DFT results

r²SCAN+rVV10 run on MoP(10-10) (P-6m2) on top of Mg2Ge(111) (Fm-3m) (remark: this method failed a lab check: work of separation) finished: work of separation = 1.15 J/m²
r²SCAN+rVV10 run on PrSF(001) (P4/nmm) on top of CdBr2(0001) (P6_3mc) [4H polytype] finished: work of separation = 0.213 J/m², shortest distance across = 3.57 Å, interface dipole = 0.170 eV